First-principles data

PBEsol gives ordered In2S2.5Te0.5 in C2/m, no. 12 a formation energy from the elements of -0.4 eV atom⁻¹.